Simulation summary

Q: What does r2SCAN give for monoclinic As5Cd4P3 (space group P2)?
A: The average volume per atom is 24.3 A^3/atom.

Task: estimate the optPBE-vdW result for trigonal CdMgSTe (space group P3m1) (remark: without LO-TO splitting).
Answer: ω_max(Γ) 335 cm^-1